Q: What does r²SCAN molecular dynamics give for the recoil ejection of O from the surface of initially bare cubic TaN(100), then modified (N replaced by O: 5.2 per nm²) (kick along the outward normal to the O atom, which has 2 O-Ta bonds to the surface and is outermost, 0.77 nm² cell at 0 K) (remark: not checked against measurements; r2SCAN probably overstates the slab's magnetism)?
A: The outward kinetic energy left to the O once it has escaped (estimated after a recoil of 9.127 eV) is 0.31 eV and the outward kinetic energy left to the O once it has escaped (estimated after a recoil of 11.85 eV) is 3.20 eV.